Simulation summary

Q: What does B3LYP-D4/C-PCM with no outer waters give for the aqueous [SnCl(OH)₂]⁻ ion (singlet, trigonal-pyramidal structure)?
A: The bond length from Sn to Cl is 2.632 Å, the shortest bond length from Sn to hydroxide is 2.101 Å and the longest bond length from Sn to hydroxide is 2.112 Å.